Simulation summary

## Ni2AsBi (space group P-6m2), +1.5% biaxial strain in the (0001) plane
LDA results
average DOS within approximately ±0.2 eV of the Fermi level: 0.646 states/eV per atom
average Fermi velocity: 5.412 10⁵ m/s

## SnNb3Zr3Sb (space group R3)
LDA results
average DOS within approximately ±0.2 eV of the Fermi level: 1.376 states/eV per atom